Relaxed structures from a DFT study of S on C's site next to S on C's site in C (Fd-3m)

They can include metastable forms, forms that only their symmetry keeps from distorting, and reference structures, such as a clean host or a free molecule. Many lattices were held, and may come from another functional. Learned potentials proposed many of the starting structures, and made any amorphous part.

A supercell with the defect (214 C and 2 S atoms, charge +2), relaxed in r2SCAN:
216
Lattice="0 0 10.6793 0 -10.6793 0 10.6793 0 0" pbc="T T T"
C 4.003 -10.234 0.449
C 4.006 -6.671 0.448
C 2.229 -4.894 0.448
C 5.778 -4.897 0.449
C 9.344 -4.896 0.449
C 4.002 -3.121 0.449
C 0.518 -10.255 0.518
C 7.527 -10.238 0.478
C 2.239 -8.447 0.452
C 5.774 -8.449 0.45
C 9.324 -8.381 0.518
C 0.452 -6.661 0.451
C 7.558 -6.659 0.455
C 0.451 -3.126 0.45
C 7.555 -3.138 0.461
C 9.341 -1.373 0.478
C 2.241 -1.341 0.455
C 5.761 -1.345 0.461
C 3.122 -9.342 1.343
C 1.339 -7.561 1.338
C 4.89 -7.56 1.339
C 3.115 -5.784 1.337
C 6.668 -5.779 1.34
C 10.237 -5.777 1.343
C 1.339 -4.009 1.339
C 4.892 -4.007 1.337
C 8.453 -4.014 1.344
C 3.12 -2.232 1.34
C 6.668 -2.231 1.341
C 4.884 -0.446 1.345
C 8.453 -0.446 1.348
C 6.652 -9.338 1.358
C 10.241 -9.338 1.37
C 8.446 -7.518 1.381
C 10.24 -2.247 1.358
C 1.382 -0.453 1.382
C 2.247 -10.235 2.247
C 5.773 -10.234 2.235
C 9.347 -10.232 2.238
C 4.006 -8.451 2.228
C 0.452 -8.448 2.239
C 7.558 -8.444 2.24
C 2.227 -6.673 2.226
C 5.781 -6.672 2.227
C 9.344 -6.652 2.247
C 0.448 -4.894 2.228
C 4.004 -4.896 2.226
C 7.562 -4.896 2.23
C 2.227 -3.118 2.227
C 5.78 -3.119 2.228
C 9.345 -3.127 2.235
C 0.456 -1.341 2.24
C 4.004 -1.338 2.231
C 7.56 -1.34 2.229
C 1.343 -9.342 3.122
C 4.889 -9.342 3.118
C 8.451 -9.341 3.119
C 3.115 -7.562 3.115
C 6.668 -7.559 3.12
C 10.237 -7.556 3.122
C 1.337 -5.784 3.115
C 4.892 -5.784 3.115
C 8.454 -5.776 3.123
C 3.115 -4.007 3.115
C 6.671 -4.007 3.114
C 10.236 -4.01 3.118
C 1.34 -2.232 3.12
C 4.892 -2.228 3.114
C 8.453 -2.23 3.115
C 3.123 -0.445 3.123
C 6.669 -0.446 3.115
C 10.238 -0.448 3.119
C 0.45 -10.235 4.003
C 4.003 -10.235 4.002
C 7.559 -10.234 3.999
C 2.229 -8.451 4.005
C 5.778 -8.45 4.002
C 9.344 -8.45 4.003
C 0.448 -6.671 4.005
C 4.004 -6.673 4.003
C 7.562 -6.669 4.003
C 2.227 -4.896 4.003
C 5.782 -4.896 4.004
C 9.344 -4.897 4.002
C 0.45 -3.121 4.002
C 4.004 -3.118 4.004
C 7.561 -3.121 3.999
C 2.231 -1.338 4.003
C 5.779 -1.338 3.999
C 9.345 -1.34 3.999
C 3.118 -9.342 4.889
C 6.664 -9.342 4.881
C 10.238 -9.341 4.887
C 1.339 -7.56 4.89
C 4.892 -7.562 4.892
C 8.453 -7.555 4.885
C 3.115 -5.784 4.892
C 6.671 -5.785 4.892
C 10.236 -5.781 4.889
C 1.337 -4.007 4.892
C 4.892 -4.007 4.892
C 8.453 -4.019 4.88
C 3.114 -2.229 4.892
C 6.667 -2.232 4.884
C 10.237 -2.235 4.881
C 1.345 -0.446 4.885
C 4.88 -0.446 4.88
C 8.451 -0.449 4.881
C 2.236 -10.234 5.772
C 5.752 -10.233 5.752
C 9.343 -10.236 5.764
C 4.002 -8.45 5.778
C 0.451 -8.449 5.774
C 7.555 -8.438 5.761
C 2.228 -6.672 5.781
C 5.78 -6.672 5.78
C 9.345 -6.664 5.772
C 0.45 -4.898 5.778
C 4.004 -4.896 5.781
C 7.561 -4.9 5.778
C 2.228 -3.119 5.78
C 5.78 -3.119 5.78
C 9.346 -3.147 5.752
C 0.462 -1.344 5.761
C 4 -1.338 5.778
C 7.557 -1.342 5.76
C 8.45 -9.319 6.634
C 8.454 -2.279 6.621
C 6.619 -0.445 6.619
C 10.26 -0.449 6.634
C 1.358 -9.338 6.652
C 4.881 -9.341 6.664
C 3.12 -7.559 6.668
C 6.668 -7.558 6.668
C 10.24 -7.541 6.652
C 1.34 -5.779 6.668
C 4.892 -5.785 6.671
C 8.453 -5.784 6.669
C 3.114 -4.007 6.671
C 6.667 -4.015 6.667
C 10.237 -4.018 6.664
C 1.342 -2.231 6.668
C 4.884 -2.232 6.667
C 3.115 -0.446 6.669
C 7.446 -10.158 7.446
C 9.421 -1.451 7.448
C 0.479 -10.237 7.526
C 9.341 -8.421 7.526
C 4 -10.233 7.559
C 2.241 -8.444 7.558
C 5.761 -8.438 7.555
C 0.456 -6.659 7.558
C 4.004 -6.668 7.561
C 7.56 -6.67 7.56
C 2.231 -4.896 7.561
C 5.779 -4.9 7.561
C 9.345 -4.9 7.559
C 0.462 -3.138 7.555
C 4 -3.121 7.561
C 7.557 -3.139 7.557
C 2.23 -1.34 7.56
C 5.76 -1.342 7.557
C 10.358 -9.221 8.326
C 1.382 -7.517 8.446
S 8.365 -0.531 8.368
C 3.119 -9.34 8.451
C 6.633 -9.319 8.45
C 4.884 -7.555 8.453
C 8.453 -7.551 8.453
C 3.123 -5.776 8.454
C 6.669 -5.784 8.453
C 10.238 -5.78 8.451
C 1.345 -4.015 8.453
C 4.88 -4.019 8.453
C 8.451 -4.018 8.451
C 6.619 -2.28 8.454
C 10.26 -2.265 8.451
C 3.115 -2.23 8.453
C 1.349 -0.446 8.453
C 4.881 -0.449 8.451
C 2.239 -10.232 9.346
C 5.764 -10.236 9.342
C 0.518 -8.381 9.324
C 4.003 -8.45 9.344
C 7.527 -8.421 9.34
C 2.247 -6.652 9.343
C 5.773 -6.664 9.345
C 9.347 -6.661 9.346
C 0.45 -4.896 9.344
C 4.003 -4.897 9.343
C 7.559 -4.9 9.345
C 2.236 -3.127 9.345
C 5.752 -3.148 9.345
C 9.343 -3.135 9.342
C 0.479 -1.373 9.341
C 4 -1.34 9.345
C 7.446 -1.453 9.42
S 9.649 -9.933 9.646
C 1.37 -9.338 10.241
C 4.887 -9.34 10.238
C 3.122 -7.556 10.236
C 6.652 -7.541 10.24
C 10.241 -7.529 10.24
C 1.343 -5.777 10.236
C 4.889 -5.781 10.236
C 8.451 -5.78 10.238
C 3.118 -4.01 10.236
C 6.664 -4.018 10.237
C 10.238 -4.012 10.238
C 1.358 -2.247 10.241
C 4.881 -2.235 10.237
C 3.119 -0.448 10.238
C 8.45 -2.265 10.259
C 6.633 -0.449 10.259
C 8.327 -9.222 10.356
C 10.358 -0.573 10.357
